Simulation summary

Task: estimate the HSE06 result for near-interface In_P in the Al2O3/In-terminated InP(001) system (7.8 Å into the InP from interface 2, the lower cation-terminated (001) face of InP against Al2O3, at a site bonded to 4 In) (remark: one site in one model; includes a wider rearrangement of the stack; its depth differs with its charge; this method missed its lab check).
Answer: transition level above valence band of InP (+4/+2) 0.18 eV, transition level below conduction band of InP (+4/+2) 1.14 eV, transition level above valence band of amorphous Al2O3 (+4/+2) 1.42 eV and transition level below conduction band of amorphous Al2O3 (+4/+2) 4.02 eV